Calculated properties

GGA-PBE gives LiS$_3$Sn [P4mm] a formation energy of -0.26 eV per atom.

r2SCAN+rVV10 predicts that ilmenite-type magnesium metasilicate (uniaxially strained by +2% along [0001], zero transverse strain) has a lowest optical phonon at the zone centre (negative if imaginary) of 276.6 cm⁻¹.

GGA-PBE predicts that CuAu-ordered GaAlN2 [P-4m2] (-2% biaxial strain in the (001) plane) has a volume of 11.0 Å³ per atom.

GGA-PBE gives HfIrPZr [Pm] a density of 11.34 g/cm³, a mean distance to the nearest neighbour of 2.603 Å, a lattice constant a of 5.319 Å, a lattice constant b of 3.794 Å, a lattice constant c of 7.590 Å and a β of the conventional cell of 109.6 °.